Computed values

formula; system; method; remark; result
amorphous As2Se3 network; one NH3 molecule, solute at rest in its lowest-energy site in one amorphous cell, centred 2.2 Å from the nearest atom of the solute-free host, minimum solute–host separation r(N–As) = 2.38 Å; r²SCAN+rVV10; "a learned potential made the glass; counted from a lower form of the glass"; "harmonic wavenumber of the guest with the glass held still (highest mode) 3520 cm-1; harmonic wavenumber of the guest with the glass held still (2nd highest mode) 3510 cm-1; harmonic wavenumber of the guest with the glass held still (3rd highest mode) 3390 cm-1; harmonic wavenumber of the guest with the glass held still (4th highest mode) 1600 cm-1; harmonic wavenumber of the guest with the glass held still (5th highest mode) 1580 cm-1; harmonic wavenumber of the guest with the glass held still (6th highest mode) 1140 cm-1"
amorphous ZrSiO4 network; one Ar atom, solute at rest in its lowest-energy site in one amorphous cell, centred 1.95 Å from the nearest atom of the solute-free host, minimum solute–host separation r(Ar–O) = 2.77 Å; r²SCAN+rVV10; "a learned potential made the glass; bonds of the glass change"; "harmonic wavenumber of the guest with the glass held still (highest mode) 160 cm-1; harmonic wavenumber of the guest with the glass held still (2nd highest mode) 100 cm-1; harmonic wavenumber of the guest with the glass held still (3rd highest mode) 70 cm-1"
amorphous Ta2O5 network; one triplet O2 molecule, at one cell's bottleneck, in a ring of 6 Ta and 6 O atoms, centred 1.8 Å from the nearest atom of the undisturbed glass, closest contact O to O 2.25 Å, at the transition state; r²SCAN+rVV10; "a learned potential made the glass; bonds of the glass change; the search can miss sites where the gas takes an electron or reacts; the barrier is only a lower bound for its path; one of the path's saddles is unconfirmed, so the barrier may be too low; a lower path may be missing"; "harmonic wavenumber of the guest with the glass held still (highest mode) 1430 cm-1; harmonic wavenumber of the guest with the glass held still (2nd highest mode) 360 cm-1; harmonic wavenumber of the guest with the glass held still (3rd highest mode) 340 cm-1; harmonic wavenumber of the guest with the glass held still (4th highest mode) 290 cm-1; harmonic wavenumber of the guest with the glass held still (5th highest mode) 170 cm-1"
amorphous GeSe2 network; one N2 molecule, saddle-point configuration at one amorphous cell's bottleneck, nearest atom 2.51 Å from the bottleneck center in the gas-free matrix, minimum penetrant–matrix distance N–Se 3.03 Å; r²SCAN+rVV10; "a learned potential made the glass; the top is approximate, as no saddle converged"; "harmonic wavenumber of the guest with the glass held still (highest mode) 2470 cm-1; harmonic wavenumber of the guest with the glass held still (2nd highest mode) 190 cm-1; harmonic wavenumber of the guest with the glass held still (3rd highest mode) 160 cm-1; harmonic wavenumber of the guest with the glass held still (4th highest mode) 130 cm-1; harmonic wavenumber of the guest with the glass held still (5th highest mode) 100 cm-1"